SrBiSbO6 [#149] by WC -> formation enthalpy -1.66 eV atom⁻¹
GePbN2O [#8] by PBEsol -> formation enthalpy 0.01 eV atom⁻¹